First-principles data

beta-Ga2O3 [No. 12], silicon incorporated on the gallium sublattice complexed with magnesium incorporated on the gallium sublattice, charge +1, spin 1/2, on the Ga site with 4 O at a mean 1.84 Å and the Ga site with 6 O at a mean 2.00 Å, about C1 symmetry, nucleus: Ga with 4 O at 1.82 to 1.86 Å, 3.27 Å from the atom with the most spin by PBEsol on HSE06 geometries → ⁶⁹Ga quadrupole coupling constant -22.6 MHz, Voronoi spin population of the atom -0.001 electrons
wurtzite GaN, phosphorus incorporated on the nitrogen sublattice complexed with arsenic incorporated on the nitrogen sublattice, charge +1, spin 1/2, about C1 symmetry, nucleus: Ga with 3 N at 1.92 to 1.93 Å and 1 As at 2.29 Å, 2.29 Å from the atom with the most spin, the lower in isotropic coupling's size of 2 such by r2SCAN on HSE06 geometries → ⁶⁹Ga quadrupole coupling constant 18.0 MHz, Voronoi spin population of the atom 0.000 electrons